Hf3MgN4 in I4/mmm, No. 139
functional: DFT-r2SCAN
B0: 255 GPa

V2In2O7 in C2/m, No. 12
functional: r2SCANh
total magnetic moment per atom: 0.18 μB per atom

HoWB4 in Pbam
functional: DFT-r2SCAN
mean atomic volume: 10.5 Å^3/atom

Cs2RbErO3 in C2/m
functional: PBEsol, with the gap widened to HSE06's
remark: 4f levels left out
electronic dielectric constant with a scissor shift to the HSE06 band gap: 3.0
ε_static (Eg widened to the HSE06 value): 14.0

Ga3Hf2Sc in Amm2, No. 38
functional: r2SCAN with spin-orbit coupling
r2SCAN average energy separation of spin-split bands at the Fermi level: 36 meV

ZnBa4O in Cmcm, No. 63, (010)-oriented surface
functional: DFT-r2SCAN
work function Φ: 2.41 eV

Cd2SeS in I-42d, temperature: 300
functional: derived from AMSET without the carriers' screening of phonons (r2SCAN's bands fitted to HSE06's, with spin-orbit coupling), and from the phonons' Boltzmann equation (r2SCAN+rVV10)
ZT at optimal n-type doping (T = 300 K, calculated κL): 0.012

MoSc2O6 in P321, No. 150
functional: DFT-r2SCAN
remark: without LO-TO splitting
highest-frequency Γ mode without LO–TO splitting: 816 1/cm

double perovskite LuBa2SbO6
functional: DFT-HSE06
calculated VBM–CBM gap: 5.41 eV

AlCuTeSe in Cc, No. 9
functional: DFT-r2SCAN
shear modulus μ: 29 GPa
elastic modulus (E): 76 GPa

LaInS3 in Pnma, element: In
functional: r2SCAN+rVV10, harmonic
lowest zone-center optical phonon frequency from r2SCAN (imaginary modes shown as negative): 58 1/cm
highest optical phonon frequency at the Gamma point calculated with r2SCAN without LO/TO splitting: 326 1/cm
lowest phonon frequency at cell-doubling wave vectors from r2SCAN (negative values denote imaginary modes): 33 1/cm
largest-magnitude imaginary frequency in the r2SCAN phonon spectrum (shown as negative, 0 if none): 0 1/cm
maximum phonon frequency (r2SCAN): 328 1/cm
r2SCAN phonon frequency averaged over all modes: 181 1/cm

MgBeSi2P4 in I-4
functional: DFT-HSE06
calculated Eg^dir: 1.97 eV

GaCuLa2 in Pmmn, No. 59
functional: DFT-r2SCAN
shear modulus μ: 17 GPa
elastic modulus (E): 45 GPa

SnZnHf5Sb2 in Cmcm, No. 63
functional: DFT-r2SCAN
calculated density: 11.99 g cm⁻³
formation energy ΔEcp relative to the most competing phases: -12 meV atom⁻¹
atomisation energy per atom: 5.17 eV/atom
DOS(EF): 0.40 per eV per atom

niobium oxyphosphate in Cc, No. 9
functional: DFT-r2SCAN
calculated VBM–CBM gap: 3.67 eV

germanium dioxide in P-31m, No. 162
functional: r2SCAN+U
shear modulus μ: 152 GPa
elastic modulus (E): 381 GPa
measured: GeO2 (amorphous): Young's modulus 43 GPa; GeO2 (amorphous, vitreous): shear modulus 18.1 GPa (298 K)

hexagonal cadmium telluride
functional: r2SCAN+rVV10
E_form: -0.51 eV/atom
measured: CdTe (zincblende, F-43m): formation enthalpy -100.8 kJ/mol, or -0.5224 eV/atom (300 K)

In5AgSe8 in P-42m, No. 111
functional: r2SCAN+rVV10
κ_lat along the a axis at 300 K from the phonon Boltzmann equation in r2SCAN: 2.34 W/m·K
κL along b at 300 K (r2SCAN, phonon BTE): 2.34 W/m·K
lattice thermal conductivity along the c axis at 300 K (BTE, r2SCAN): 0.90 W/m·K
mean free path above which phonons carry half of the heat at 300 K (Boltzmann transport, r²SCAN): 21.8 nm
r2SCAN-BTE orientationally averaged lattice thermal conductivity at 300 K in the isotopically pure limit: 1.88 W/m·K
four-phonon contribution to the total scattering rate of heat-carrying phonons at 300 K (BTE, r2SCAN): 22.5 %

ZnCd3Te4 in I-42m, No. 121
functional: B3LYP
total magnetic moment per atom: 0.00 μB per atom

AlCd2CuTe4 in I-42m, No. 121
functional: DFT-HSE06
calculated Eg^dir: 1.84 eV
calculated band gap including spin-orbit coupling: 1.58 eV

Cr4Cu3YO12 in Im-3, No. 204
functional: r2SCAN, with a whole hole
O K-edge XANES first-peak cross section (full core hole): 0.696 Mb

EuRu2CP in Cmcm
functional: DFT-r2SCAN
B0: 179 GPa

SrCuO4 in P-1, No. 2
functional: r2SCAN+U
total magnetic moment per atom: 0.00 μB per atom

Zr5Sn3O in P63/mcm
functional: DFT-r2SCAN
ρ(300 K): 73.7 μΩ·cm